First-principles data

Formula, Space group, Case, Theory, Remark, Result, observed
Ba2AlO3Br, P4/nmm, -, r2SCAN meta-GGA, -, hole effective mass (harmonic mean over directions) 1.552 m_e, -
calcium platinum iron silicide (CaPtFeSi₂), #119, -, HSE06 hybrid DFT, -, mean density of states in a window of roughly ±0.2 eV centred on EF 0.245 states/eV per atom; Voigt–Reuss–Hill shear modulus 92.19 GPa; Hill-averaged Young's modulus 223.8 GPa; C11 270.0 GPa; C12 70.73 GPa; C13 70.21 GPa, -
lanthanum copper iodide (La₂Cu₂I), #187, in the unit cell of La₂Ni₂I, DFT (PBEsol), -, "mean density of states in a window of roughly ±0.2 eV centred on EF 0.786 states/eV per atom; ħω_p (directional average) 2.876 eV; bare in-plane plasma frequency ωp,ab 3.247 eV; product of resistivity and electron mean free path, averaged over directions 20.19 10⁻¹⁶ Ω m²; (ρλ)_ab 16.08 10⁻¹⁶ Ω m²", -
Mg3CdTe3S, R3m, -, DFT (PBEsol), -, electron effective mass 0.17 m_e, -
Li₂H₆PtO₆, #147, -2.25% (0001) biaxial strain, r2SCAN+D3(BJ), -, volume per atom 7.0 Å³/atom, -
CdSiF₆, #148, -, DFT (PBEsol), -, ε(0) 5.6, -
intermetallic Ti₂PdAu₃, #99, -, DFT (PBEsol), -, C33 316.4 GPa; C44 77.47 GPa; ν_VRH 0.368, -
ScZn₂NO₂, #36, -, HSE06 hybrid DFT, -, theoretical band gap 3.43 eV, -
silver aluminum silicide (AgAl₄Si), #141, -, r2SCAN meta-GGA, -, calculated density 3.694 g cm⁻³; mean nearest-neighbour (NN) spacing 2.608 angstrom; unit-cell edge length a 6.040 angstrom; unit cell dimension c 12.02 angstrom; average Ag-site bond length (8 nearest neighbors) 2.615 angstrom, -
Au₃SbSe₄, #215, -, r2SCAN meta-GGA, -, mean density of states in a window of roughly ±0.2 eV centred on EF 0.712 states/eV per atom, -
intermetallic ScIrPdIn, #119, -, r2SCAN meta-GGA, without LO-TO splitting, maximum zone-center phonon frequency (no LO-TO splitting) 249 1/cm, -
MoTaSe₃Te, #156, -, r2SCAN+D3(BJ), -, formation energy per atom -0.72 eV atom⁻¹, -
zincblende ZnSe, -, [001] axis strained uniaxially by +3%, r2SCAN+D3(BJ)-ATM, -, ε(0) 9.4, "unstrained ZnSe (zincblende, F-43m): static permittivity 9.2"
Ti3Mo2Al, P4/mmm, -, DFT (PBEsol), -, softest optical mode frequency at q = 0 (negative if unstable) 100.7 1/cm; ab-plane electron-phonon resistivity at room temperature 21.50 μΩ-cm; c-axis electron-phonon resistivity at room temperature 88.12 μΩ-cm; dimensionless electron–phonon coupling λel-ph 0.802; mean free path le of conduction electrons at room temperature 3.188 nm, -
Ag₂BeIBr₃, #8, -, r2SCAN meta-GGA, -, average high-frequency dielectric constant 3.616; mean long-wavelength refractive index 1.902, -
Sn₃Si₄Ge₂C₃, #8, -, r2SCAN meta-GGA, -, theoretical band gap 0.00 eV, -